[r2SCAN+rVV10] BaSnF6(11-20) (R-3) with a BaGeF6(11-20) (R-3m) overlayer: separation work = 0.820 J m⁻², shortest interatomic distance across the interface = 2.69 Å, interface dipole Δ = 0.0740 eV
[r2SCAN+rVV10] SiC2N4(100) (Pn-3m) with a KBr(100) (Fm-3m) overlayer: shortest interatomic distance across the interface = 2.34 Å, interface dipole Δ = -2.49 eV
[r2SCAN+rVV10 with HSE06 band edges] Fm-3m KF(100) on Pm-3m SrTiO3(100), fit 3: barrier height for holes going from KF to SrTiO3 = -3.01 eV, barrier height for electrons going from SrTiO3 to KF = 2.06 eV
[r2SCAN+rVV10 with HSE06 band edges] Ni(111) on HfSiO4(100) (zircon structure): electron Schottky barrier = 2.88 eV
[r2SCAN+rVV10] La2O3(0001) (P-3m1) with an Au(111) (Fm-3m) overlayer: shortest interatomic distance across the interface = 2.40 Å, interface dipole Δ = 1.17 eV
[GGA-PBEsol] AlGaIr2 (P4/mmm), (001) surface: work function φ = 4.41 eV
[r2SCAN+rVV10 with HSE06 band edges] Fm-3m CaF2(110) on P-4m2 HgCdTe2(112) [zincblende (110)], fit 2: barrier height for holes going from CaF2 to HgCdTe2 = -5.41 eV, barrier height for electrons going from HgCdTe2 to CaF2 = 3.65 eV
[r2SCAN+rVV10 with HSE06 band edges] LaBr3(10-10) (P63/m) with a MgF2(101) (P42/mnm) overlayer: barrier height for holes going from MgF2 to LaBr3 = -3.47 eV, barrier height for electrons going from LaBr3 to MgF2 = 1.76 eV
[r²SCAN] Ru in contact with CdZnTe2(001): γ_int = 1.56 J m⁻²
[r2SCAN+rVV10] Pnma Pt2Ge3(100) on Pmc21 AlGaN2(010) [wurtzite (10-10)] (remark: this method failed a lab check: work of separation): separation work = 1.79 J m⁻²
[r²SCAN] Mn2O5Zn3 (Cmc21): ρ = 5.22 g/cm3, formation energy ΔEcp relative to the most competing phases = 17 meV atom⁻¹, cohesive energy = 4.24 eV/atom
[r2SCAN+rVV10] CaF2(111) (Fm-3m) with a NbP(103) (I41md) overlayer (remark: this method failed a lab check: work of separation): separation work = 0.568 J m⁻²
[r2SCAN+rVV10] Cd(0001) (P63/mmc) with an Ir(111) (Fm-3m) overlayer: separation work = 2.36 J m⁻², shortest interatomic distance across the interface = 2.76 Å, work function of Ir minus that of Cd = 1.84 eV
[r²SCAN] CoNi (Pbcm), partner: MgO(001): work of adhesion to MgO(001) (r2SCAN) = 1.69 J m⁻², r2SCAN ratio of work of adhesion on MgO(001) to work of cohesion = 0.31, interface energy with MgO(001) (r2SCAN) = 2.10 J m⁻²
[r2SCAN with HSE06 band edges] Sn on Ga2AsSb(001) (remark: this method failed a lab check: a barrier's change between two contacts on one III–V crystal; this method failed a lab check: a barrier's change between two nitrides or other such compounds on Si or Ge): electron Schottky barrier = 0.124 eV, hole Schottky barrier = 0.287 eV
[r2SCAN+rVV10 with HSE06 band edges] Pb2ZrTiO6(110) (I4mm) [perovskite (100)] with a KF(100) (Fm-3m) overlayer: barrier height for holes going from KF to Pb2ZrTiO6 = -4.13 eV